DFT results

compound & symmetry & functional & remark & net magnetization [Bohr magnetons per atom] \\
\hline
HoSc2Mn9 & R-3m & r2SCAN meta-GGA & 4f moments left out & 0.00 \\
SnCs5P3 & No. 12 & r2SCAN meta-GGA & - & 0.00 \\
CsDyCdSe3 & Cmcm & r2SCAN+rVV10 & 4f moments left out & 0.00 \\
UBaO4 & No. 57 & r2SCAN+U & - & 0.00 \\
Ag12Al17 & I-43m & r2SCAN meta-GGA & - & 0.00 \\
YInSe2 & R-3m & r2SCAN+rVV10 & - & 0.00 \\
ThPaGeTe & P4/nmm & r2SCAN meta-GGA & - & 0.62 \\
Sc5PS4 & No. 87 & r2SCAN meta-GGA & - & 0.00 \\
TiBaHO2 & No. 123 & r2SCAN meta-GGA & - & 0.00 \\
RhNb2C & No. 166 & DFT (PBEsol) & - & 0.00 \\
PdMgF6 & No. 148 & DFT-LDA & - & 0.00 \\
Ag2Ge2Sb2Se5S & No. 7 & r2SCAN meta-GGA & - & 0.00 \\